Computed values

gaseous TaPhF4, name: tetrafluoro(phenyl)tantalum / binary-encounter-Bethe (BEB) theory on Hartree-Fock orbitals with an ωB97M-V threshold (remark: not checked against measurements; Hartree-Fock's electronic state may differ from DFT's) / Maxwellian EII rate coefficient at kT_e = 2 eV 3.2e-16 m³/s / Maxwellian EII rate coefficient at kT_e = 3 eV 2.5e-15 m³/s / Maxwellian EII rate coefficient at kT_e = 5 eV 1.7e-14 m³/s / Maxwellian EII rate coefficient at kT_e = 10 eV 1e-13 m³/s
gaseous SiClBr2, name: dibromochlorosilyl radical / binary-encounter-Bethe (BEB) theory on Hartree-Fock orbitals with an ωB97M-V threshold (remark: not checked against measurements) / Maxwellian EII rate coefficient at kT_e = 2 eV 3.7e-16 m³/s / Maxwellian EII rate coefficient at kT_e = 3 eV 3.1e-15 m³/s / Maxwellian EII rate coefficient at kT_e = 5 eV 2e-14 m³/s / Maxwellian EII rate coefficient at kT_e = 10 eV 1e-13 m³/s
gaseous GeCp(OH), name: (cyclopentadienyl)(hydroxo)germanium / binary-encounter-Bethe (BEB) theory on Hartree-Fock orbitals with an ωB97M-V threshold (remark: not checked against measurements) / Maxwellian EII rate coefficient at kT_e = 2 eV 7.6e-16 m³/s / Maxwellian EII rate coefficient at kT_e = 3 eV 4.9e-15 m³/s / Maxwellian EII rate coefficient at kT_e = 5 eV 2.6e-14 m³/s / Maxwellian EII rate coefficient at kT_e = 10 eV 1.2e-13 m³/s
gaseous CuCp(PH3), name: (cyclopentadienyl)(phosphine)copper / binary-encounter-Bethe (BEB) theory on Hartree-Fock orbitals with an ωB97M-V threshold (remark: not checked against measurements; Hartree-Fock's electronic state may differ from DFT's) / Maxwellian EII rate coefficient at kT_e = 2 eV 1.2e-15 m³/s / Maxwellian EII rate coefficient at kT_e = 3 eV 6.1e-15 m³/s / Maxwellian EII rate coefficient at kT_e = 5 eV 2.8e-14 m³/s / Maxwellian EII rate coefficient at kT_e = 10 eV 1.2e-13 m³/s